Simulation summary

1. hexagonal VCu₂ [P6/mmm], (101̄0) facet, 10.7 Å film: r2SCAN meta-GGA electron work function 5.1 eV
2. Nb2TiSe6, P substituting for Se (next to 1 Nb and 2 Ti) in a sheet, 1 in 18: DFT (PBEsol) (remark: doubtful) substitution energy 1.2 eV
3. Ba2Cu4Zn5 [C2/m], (001) surface, 18.7 Å film: DFT (PBEsol) electronic DOS in a window of about ±0.2 eV centered on the Fermi energy 0.480 states/eV per atom
4. VPd2Ag [P4/mmm]: DFT (PBEsol) lowest optical-branch frequency at the BZ center (negative for an imaginary mode) 100.5 1/cm